Simulation summary

Calculations on PbTlPt24Ni6 (space group P4/mmm) with DFT (r2SCAN) (remark: the magnetic order is undecided) yield a largest atomic moment of 1.21 μB, a magnetisation of 0.27 T, a size of the spin polarisation at Fermi level of 2 % and a lead of parallel spins over the best other order of 1 meV per magnetic atom.

With DFT (r2SCAN), we obtain for AlCa3O (space group Pm-3m) (remark: the magnetic order is undecided) a net moment of 0.10 μB/atom.

With r²SCAN+rVV10, we obtain for MgSi4As18 (space group Pbam) a calculated band gap of 0.00 eV.

Calculations on HfPb2O6 (space group Pbcn) with hybrid DFT (HSE06) yield a calculated band gap of 2.11 eV.

With DFT (r2SCAN), we obtain for the W2Mg3TeO12 (010) surface (space group P2/c) a surface energy of 0.76 J/m2.

Calculations on YPt5Al (space group P4/mmm) with DFT (r2SCAN) yield a net moment of 0.00 μB/atom.

Calculations on sodium ditungstate (Na2W2O7) (space group Cmce) with DFT (r2SCAN) yield a density of 5.53 g/cm³, an energy above competing phases of -3 meV/atom and a cohesive energy of 5.79 eV/atom.

Calculations on the Bi2BaO6 (0001) surface (space group P-31m) with DFT (r2SCAN) (remark: perhaps lowered by a distortion) yield a surface energy of 1.47 J/m2.

Calculations on B3As2P (space group Cc) with HSE06+D3 yield a calculated band gap of 1.80 eV.

Calculations on CoMnO2 (space group R-3m) with DFT (r2SCAN) yield a density of 6.02 g/cm³, an energy above competing phases of 138 meV/atom and a cohesive energy of 4.89 eV/atom.

With r²SCAN+U, we obtain for Fe11Li7O20 (space group C2/m) an energy of formation of -1.84 eV/atom.

Calculations on the (21-2) surface of AgSc31Se32S16 (space group P-1) with DFT (r2SCAN) yield a surface energy of 0.48 J/m2.